Calculated properties

According to r2SCAN+U, BaNi2SiO6 in P2_1/m has a ΔHf of -2.11 eV atom⁻¹.

According to r²SCAN, RbAu in P63/mmc has a ΔHf of -0.27 eV atom⁻¹.

According to r²SCAN, Na3NbO4 in I-42m has a ΔHf of -2.37 eV atom⁻¹.

At the r²SCAN level, TaW2N5 in P3 shows a ΔHf of -0.60 eV atom⁻¹.

At the r²SCAN level, SrMn2PtTe6 in Pm shows a ΔHf of -0.70 eV atom⁻¹.

At the r2SCAN+rVV10 level, MgPdInSb3 in P3m1 shows a ΔHf of -0.32 eV atom⁻¹.

According to r2SCAN+U, Nb2VO5 in Cmc2_1 has a ΔHf of -2.74 eV atom⁻¹.

At the r²SCAN level, TaNbSi2N6 in Pbcn shows a ΔHf of -1.13 eV atom⁻¹.

According to HSE06, BiScIrO6 in R3 has a ΔHf of -1.45 eV atom⁻¹.

At the r²SCAN level, VCrZn in P4/nmm shows a ΔHf of 0.03 eV atom⁻¹.

According to r2SCAN+U, NaAlV3O8 in R-3m has a ΔHf of -2.45 eV atom⁻¹.

According to r²SCAN, Ca2Ag2SiO5 in P-1 has a ΔHf of -2.27 eV atom⁻¹.